rSCAN gives a sheet of Bi2Sb4Te9 (+1% biaxial strain in its plane) an ionization energy of 5.4 eV.